Compound, Space group, Method, Remark, ΔE_f [eV/atom]
MgGe2SiO5, P3m1, SevenNet-l3i5 (machine-learned potential), doubtful: it includes the strain energy of another functional's geometry, -1.48
Mg3MnO4, Pm-3m, DFT (PBEsol), -, -2.42
ScAlO3, R3c, DFT (PBEsol), -, -3.32
GaAlB2N4, Pmm2, PET-MAD-S 1.6 (machine-learned potential), doubtful: it includes the strain energy of another functional's geometry, -0.29